Calculations on Tl2InBr3 (space group R-3c) with r2SCAN+rVV10 yield a number of 6s electrons per thallium atom in filled states of 1.9, a Tl 6s-band center vs. VBM (occupied states) of -4.84 eV, a number of 6p electrons per thallium atom in filled states of 0.8, a number of 5s electrons per indium atom in filled states of 1.9, an In 5s-band center vs. VBM (occupied states) of -3.12 eV and a number of 5p electrons per indium atom in filled states of 0.9. Calculations on Zr2Ru3Ga2 (space group C2/m) with DFT (r2SCAN) yield a number of 4d electrons per zirconium atom in filled states of 2.9, a DOS-weighted average of E − EF over occupied Zr 4d states of -2.61 eV, a number of 4d electrons per ruthenium atom in filled states of 7.4, a DOS-weighted average of E − EF over occupied Ru 4d states of -2.32 eV, a number of 4s electrons per gallium atom in filled states of 1.1 and a DOS-weighted average of E − EF over occupied Ga 4s states of -7.21 eV. With r2SCAN+U+rVV10, we obtain for AgNiF2 (space group R-3m) a number of 4d electrons per silver atom in filled states of 9.9, a DOS-weighted average of E − EF over occupied Ag 4d states of -3.79 eV, a number of 3d electrons per nickel atom in filled states of 8.2, a DOS-weighted average of E − EF over occupied Ni 3d states of -6.19 eV, a number of 2p electrons per fluorine atom in filled states of 5.7 and a DOS-weighted average of E − EF over occupied F 2p states of -8.02 eV. Calculations on K4BiF (space group Cmcm) with r2SCAN+rVV10 yield a number of 2p electrons per fluorine atom in filled states of 5.8 and a F 2p-band center vs. VBM (occupied states) of -5.45 eV.